Computed values

Hf2InMo in P4/mmm, no. 123 was studied in the bands' velocities (r²SCAN, with PBEsol's spin-orbit correction), where its bare plasma frequency from the r2SCAN functional, after any correction for spin-orbit effects equals 3.89 eV.

BHf2N in Cmcm, no. 63 was studied in the bands' velocities (r²SCAN, with PBEsol's spin-orbit correction), where its bare plasma frequency from the r2SCAN functional, after any correction for spin-orbit effects equals 4.17 eV.